First-principles data

At the transition-state theory with Eckart tunneling on ωB97M-V//ωB97X-D3(BJ) level, the gas-phase protolysis MoCp(CO)2(NO) + HCOOH → Mo(HCOO)(CO)2(NO) + CpH (remark: this method missed its lab check on rates) shows a log10(k∞/cm³ molecule⁻¹ s⁻¹) at 100 °C of -33.4, a log10(k∞/cm³ molecule⁻¹ s⁻¹) at 200 °C of -29.6, a log10(k∞/cm³ molecule⁻¹ s⁻¹) at 300 °C of -27.0 and a log10(k∞/cm³ molecule⁻¹ s⁻¹) at 400 °C of -25.2.

At the transition-state theory with Eckart tunneling on ωB97M-V//ωB97X-D3(BJ) level, the gas-phase reaction CH3C(O)OH + Si(NH2)4 → NH3 + Si(NH2)3(OC(O)(CH3)) (second reactant: a molecular model of an amino group; surface modeled: silicon nitride) (remark: not checked against measurements; overstated, as the saddle lies below the reactants) shows a log10(k∞/cm³ molecule⁻¹ s⁻¹) at 100 °C of -12.9, a log10(k∞/cm³ molecule⁻¹ s⁻¹) at 200 °C of -13.3, a log10(k∞/cm³ molecule⁻¹ s⁻¹) at 300 °C of -13.6 and a log10(k∞/cm³ molecule⁻¹ s⁻¹) at 400 °C of -13.8.

At the transition-state theory with Eckart tunneling on ωB97M-V//ωB97X-D3(BJ) level, gas-phase SiH2Cl2 activation by Ir(CH2CHCH2)(CO)2 through oxidative addition to yield Ir(CH2CHCH2)(SiH2Cl)Cl(CO)2 (remark: this method missed its lab check on rates; may be far slower at low pressure) shows a log10(k∞/cm³ molecule⁻¹ s⁻¹) at 100 °C of -24.3, a log10(k∞/cm³ molecule⁻¹ s⁻¹) at 200 °C of -22.5, a log10(k∞/cm³ molecule⁻¹ s⁻¹) at 300 °C of -21.2 and a log10(k∞/cm³ molecule⁻¹ s⁻¹) at 400 °C of -20.4.

According to transition-state theory with Eckart tunneling on r2SCAN-D4//ωB97X-D3(BJ), the gas-phase reaction MoO2Br2 + cyclo[OSiH2OSiH2] → MoO2(OSiH2OSiH2Br)Br (second reactant: a molecular model of a siloxane ring of two Si; surface modeled: silica) (remark: not checked against measurements; overstated, as the saddle lies below the reactants) has a log10(k∞/cm³ molecule⁻¹ s⁻¹) at 100 °C of -15.4, a log10(k∞/cm³ molecule⁻¹ s⁻¹) at 200 °C of -15.3, a log10(k∞/cm³ molecule⁻¹ s⁻¹) at 300 °C of -15.2 and a log10(k∞/cm³ molecule⁻¹ s⁻¹) at 400 °C of -15.1.

According to transition-state theory with Eckart tunneling on r2SCAN-D4//ωB97X-D3(BJ), the gas-phase reaction SiCl(CH3)3 + Si(NH2)3 → Si(CH3)3 + SiCl(NH2)3 (second reactant: a molecular model of a K centre, which is a threefold Si with an unpaired electron; surface modeled: silicon nitride) (remark: not checked against measurements) has a log10(k∞/cm³ molecule⁻¹ s⁻¹) at 100 °C of -22.1, a log10(k∞/cm³ molecule⁻¹ s⁻¹) at 200 °C of -20.7, a log10(k∞/cm³ molecule⁻¹ s⁻¹) at 300 °C of -19.7 and a log10(k∞/cm³ molecule⁻¹ s⁻¹) at 400 °C of -19.0.

At the transition-state theory with Eckart tunneling on PBE0-D3(BJ)//ωB97X-D3(BJ) level, the gas-phase ligand-exchange reaction IrF6 + TiCl4 → IrClF5 + TiCl3F (remark: not checked against measurements; strong spin-orbit coupling is left out) shows a log10(k∞/cm³ molecule⁻¹ s⁻¹) at 100 °C of -27.4, a log10(k∞/cm³ molecule⁻¹ s⁻¹) at 200 °C of -24.4, a log10(k∞/cm³ molecule⁻¹ s⁻¹) at 300 °C of -22.5 and a log10(k∞/cm³ molecule⁻¹ s⁻¹) at 400 °C of -21.1.

At the transition-state theory with Eckart tunneling on ωB97M-V//ωB97X-D3(BJ) level, the gas-phase proton-transfer reaction NbF5 + CH3OH → Nb(CH3O)F4 + HF (remark: this method missed its lab check on rates) shows a log10(k∞/cm³ molecule⁻¹ s⁻¹) at 100 °C of -13.9, a log10(k∞/cm³ molecule⁻¹ s⁻¹) at 200 °C of -13.9, a log10(k∞/cm³ molecule⁻¹ s⁻¹) at 300 °C of -13.9 and a log10(k∞/cm³ molecule⁻¹ s⁻¹) at 400 °C of -13.8.

According to transition-state theory with Eckart tunneling on PBE0-D3(BJ)//ωB97X-D3(BJ), the gas-phase reaction CoCp2 + Si(OH)(NH2)3 → Co(OSi(NH2)3)Cp + CpH (second reactant: a molecular model of a silanol on nitride; surface modeled: silicon nitride) (remark: not checked against measurements; another of the model's groups binds in the highest saddle, which may lie too low; needs a change of spin, so may be far slower) has a quartet-channel log₁₀[k_HPL/(cm³ molecule⁻¹ s⁻¹)] at 100 °C of -19.8, a quartet-channel log₁₀[k_HPL/(cm³ molecule⁻¹ s⁻¹)] at 200 °C of -18.8, a quartet-channel log₁₀[k_HPL/(cm³ molecule⁻¹ s⁻¹)] at 300 °C of -18.1 and a quartet-channel log₁₀[k_HPL/(cm³ molecule⁻¹ s⁻¹)] at 400 °C of -17.6.

At the transition-state theory with Eckart tunneling on PW6B95-D3(BJ)//ωB97X-D3(BJ) level, the gas-phase abstraction Ir(MeCp)(cod) + H → Ir(cyclo[C(CH2)CHCHCHCH])(cod) + H2 (cod: 1,5-cyclooctadiene) (remark: not checked against measurements) shows a log10(k∞/cm³ molecule⁻¹ s⁻¹) at 100 °C of -13.5, a log10(k∞/cm³ molecule⁻¹ s⁻¹) at 200 °C of -13.0, a log10(k∞/cm³ molecule⁻¹ s⁻¹) at 300 °C of -12.7 and a log10(k∞/cm³ molecule⁻¹ s⁻¹) at 400 °C of -12.4.

According to transition-state theory with Eckart tunneling on PBE0-D3(BJ)//ωB97X-D3(BJ), the gas-phase reaction MoOF4 + SiH(NH2)3 → MoH(O)F3 + SiF(NH2)3 (second reactant: a molecular model of a hydride on nitride; surface modeled: silicon nitride) (remark: not checked against measurements; another of the model's groups binds in the highest saddle, which may lie too low) has a log10(k∞/cm³ molecule⁻¹ s⁻¹) at 100 °C of -19.1, a log10(k∞/cm³ molecule⁻¹ s⁻¹) at 200 °C of -18.6, a log10(k∞/cm³ molecule⁻¹ s⁻¹) at 300 °C of -18.2 and a log10(k∞/cm³ molecule⁻¹ s⁻¹) at 400 °C of -17.9.

According to transition-state theory with Eckart tunneling on r2SCAN-D4//ωB97X-D3(BJ), the gas-phase reaction HfI4 + Si(OCH3)(OSiH3)3 → Hf(OSi(OSiH3)3)I3 + CH3I (second reactant: a molecular model of a methoxy group; surface modeled: silica) (remark: not checked against measurements; another of the model's groups binds in the highest saddle, which may lie too low) has a log10(k∞/cm³ molecule⁻¹ s⁻¹) at 100 °C of -34.2, a log10(k∞/cm³ molecule⁻¹ s⁻¹) at 200 °C of -30.6, a log10(k∞/cm³ molecule⁻¹ s⁻¹) at 300 °C of -28.1 and a log10(k∞/cm³ molecule⁻¹ s⁻¹) at 400 °C of -26.3.

According to transition-state theory with Eckart tunneling on PW6B95-D3(BJ)//ωB97X-D3(BJ), gas-phase N2H4 activation by MoCl4 through oxidative addition to yield Mo(NH2)2Cl4 (remark: the same calculation in ωB97M-V missed its lab check on rates; needs a change of spin, so may be far slower; may be far slower at low pressure) has a log10 of the high-pressure-limit rate constant (cm³ molecule⁻¹ s⁻¹) for the triplet pathway at 100 °C of -21.4, a log10 of the high-pressure-limit rate constant (cm³ molecule⁻¹ s⁻¹) for the triplet pathway at 200 °C of -19.9, a log10 of the high-pressure-limit rate constant (cm³ molecule⁻¹ s⁻¹) for the triplet pathway at 300 °C of -18.9 and a log10 of the high-pressure-limit rate constant (cm³ molecule⁻¹ s⁻¹) for the triplet pathway at 400 °C of -18.1.

At the transition-state theory with Eckart tunneling on PW6B95-D3(BJ)//ωB97X-D3(BJ) level, the gas-phase ligand exchange SiCl4 + Al(C2H5)3 → SiCl3CH2CH3 + Al(C2H5)2Cl (remark: not checked against measurements) shows a log10(k∞/cm³ molecule⁻¹ s⁻¹) at 100 °C of -25.0, a log10(k∞/cm³ molecule⁻¹ s⁻¹) at 200 °C of -23.1, a log10(k∞/cm³ molecule⁻¹ s⁻¹) at 300 °C of -21.7 and a log10(k∞/cm³ molecule⁻¹ s⁻¹) at 400 °C of -20.8.

According to transition-state theory with Eckart tunneling on PBE0-D3(BJ)//ωB97X-D3(BJ), the gas-phase ligand exchange Zn(CH3)2 + Zn(C2H5)2 → Zn(C2H5)(CH3) + Zn(C2H5)(CH3) (remark: not checked against measurements) has a log10(k∞/cm³ molecule⁻¹ s⁻¹) at 100 °C of -16.6, a log10(k∞/cm³ molecule⁻¹ s⁻¹) at 200 °C of -16.2, a log10(k∞/cm³ molecule⁻¹ s⁻¹) at 300 °C of -15.9 and a log10(k∞/cm³ molecule⁻¹ s⁻¹) at 400 °C of -15.6.

According to transition-state theory with Eckart tunneling on ωB97M-V//ωB97X-D3(BJ), the gas-phase reaction MoOF4 + SiF(OH)(OSiH3)2 → Mo(OSiF(OSiH3)2)(OH)F4 (second reactant: a molecular model of a silanol beside a fluoride; surface modeled: silica) (remark: not checked against measurements) has a log10(k∞/cm³ molecule⁻¹ s⁻¹) at 100 °C of -28.8, a log10(k∞/cm³ molecule⁻¹ s⁻¹) at 200 °C of -26.4, a log10(k∞/cm³ molecule⁻¹ s⁻¹) at 300 °C of -24.7 and a log10(k∞/cm³ molecule⁻¹ s⁻¹) at 400 °C of -23.5.

According to transition-state theory with Eckart tunneling on CCSD(T)//ωB97X-D3(BJ), the abstraction SiH2I2(g) + H(g) → SiH2I(g) + HI(g) (remark: this method's rates of abstraction were about tenfold off measurements; its basis overbinds saddles with such heavy atoms, so the barrier is probably too low) has a log10(k∞/cm³ molecule⁻¹ s⁻¹) at 100 °C of -13.1, a log10(k∞/cm³ molecule⁻¹ s⁻¹) at 200 °C of -12.5, a log10(k∞/cm³ molecule⁻¹ s⁻¹) at 300 °C of -12.0 and a log10(k∞/cm³ molecule⁻¹ s⁻¹) at 400 °C of -11.7.

According to transition-state theory with Eckart tunneling on r2SCAN-D4//ωB97X-D3(BJ), the abstraction AlCl3(g) + H(g) → AlCl2(g) + HCl(g) has a log10(k∞/cm³ molecule⁻¹ s⁻¹) at 100 °C of -15.6, a log10(k∞/cm³ molecule⁻¹ s⁻¹) at 200 °C of -14.4, a log10(k∞/cm³ molecule⁻¹ s⁻¹) at 300 °C of -13.7 and a log10(k∞/cm³ molecule⁻¹ s⁻¹) at 400 °C of -13.1.

At the transition-state theory with Eckart tunneling on r2SCAN-D4//ωB97X-D3(BJ) level, the gas-phase proton-transfer reaction SiCl4 + HN(CH3)2 → SiCl3N(CH3)2 + HCl (remark: the same calculation in ωB97M-V missed its lab check on rates) shows a log10(k∞/cm³ molecule⁻¹ s⁻¹) at 100 °C of -19.1, a log10(k∞/cm³ molecule⁻¹ s⁻¹) at 200 °C of -18.1, a log10(k∞/cm³ molecule⁻¹ s⁻¹) at 300 °C of -17.5 and a log10(k∞/cm³ molecule⁻¹ s⁻¹) at 400 °C of -17.0.

According to transition-state theory with Eckart tunneling on r2SCAN-D4//ωB97X-D3(BJ), the gas-phase proton-transfer reaction MoCl5 + HI → MoCl4I + HCl (remark: the same calculation in ωB97M-V missed its lab check on rates) has a log10(k∞/cm³ molecule⁻¹ s⁻¹) at 100 °C of -15.7, a log10(k∞/cm³ molecule⁻¹ s⁻¹) at 200 °C of -15.3, a log10(k∞/cm³ molecule⁻¹ s⁻¹) at 300 °C of -15.0 and a log10(k∞/cm³ molecule⁻¹ s⁻¹) at 400 °C of -14.7.

At the transition-state theory with Eckart tunneling on r2SCAN-D4//ωB97X-D3(BJ) level, the gas-phase ligand-exchange reaction WCl6 + SiH(CH3)3 → WHCl5 + SiCl(CH3)3 (remark: not checked against measurements; part of the path wasn't followed, so the barrier may be higher) shows a log10(k∞/cm³ molecule⁻¹ s⁻¹) at 100 °C of -24.5, a log10(k∞/cm³ molecule⁻¹ s⁻¹) at 200 °C of -22.4, a log10(k∞/cm³ molecule⁻¹ s⁻¹) at 300 °C of -20.9 and a log10(k∞/cm³ molecule⁻¹ s⁻¹) at 400 °C of -19.9.

According to transition-state theory with Eckart tunneling on PBE0-D3(BJ)//ωB97X-D3(BJ), the gas-phase reaction Hf(CH3O)(MeCp)2(CH3) + Si(NH2)4 → Hf(NHSi(NH2)3)(MeCp)2(CH3) + CH3OH (second reactant: a molecular model of an amino group; surface modeled: silicon nitride) (remark: not checked against measurements) has a log10(k∞/cm³ molecule⁻¹ s⁻¹) at 100 °C of -24.7, a log10(k∞/cm³ molecule⁻¹ s⁻¹) at 200 °C of -23.0, a log10(k∞/cm³ molecule⁻¹ s⁻¹) at 300 °C of -21.9 and a log10(k∞/cm³ molecule⁻¹ s⁻¹) at 400 °C of -21.1.

According to transition-state theory with Eckart tunneling on PBE0-D3(BJ)//ωB97X-D3(BJ), the gas-phase reaction HfCpCl3 + Si(OOH)(OSiH3)3 → Hf(OOSi(OSiH3)3)Cl3 + CpH (second reactant: a molecular model of a hydroperoxide; surface modeled: silica) (remark: not checked against measurements; another of the model's groups binds in the highest saddle, which may lie too low; part of the path wasn't followed, so the barrier may be higher) has a log10(k∞/cm³ molecule⁻¹ s⁻¹) at 100 °C of -23.5, a log10(k∞/cm³ molecule⁻¹ s⁻¹) at 200 °C of -22.4, a log10(k∞/cm³ molecule⁻¹ s⁻¹) at 300 °C of -21.7 and a log10(k∞/cm³ molecule⁻¹ s⁻¹) at 400 °C of -21.1.

At the transition-state theory with Eckart tunneling on PW6B95-D3(BJ)//ωB97X-D3(BJ) level, the gas-phase abstraction SiH3N(CH3)2 + H → SiH3N(CH2)(CH3) + H2 shows a log10(k∞/cm³ molecule⁻¹ s⁻¹) at 100 °C of -11.4, a log10(k∞/cm³ molecule⁻¹ s⁻¹) at 200 °C of -11.2, a log10(k∞/cm³ molecule⁻¹ s⁻¹) at 300 °C of -11.1 and a log10(k∞/cm³ molecule⁻¹ s⁻¹) at 400 °C of -10.9.

At the transition-state theory with Eckart tunneling on PW6B95-D3(BJ)//ωB97X-D3(BJ) level, the gas-phase reaction MoO2Br2 + Si(OH)2(OSiH3)2 → MoO2(OSi(OH)(OSiH3)2)Br + HBr (second reactant: a molecular model of a geminal silanol; surface modeled: silica) (remark: not checked against measurements; another of the model's groups binds in the highest saddle, which may lie too low) shows a log10(k∞/cm³ molecule⁻¹ s⁻¹) at 100 °C of -21.3, a log10(k∞/cm³ molecule⁻¹ s⁻¹) at 200 °C of -20.4, a log10(k∞/cm³ molecule⁻¹ s⁻¹) at 300 °C of -19.8 and a log10(k∞/cm³ molecule⁻¹ s⁻¹) at 400 °C of -19.3.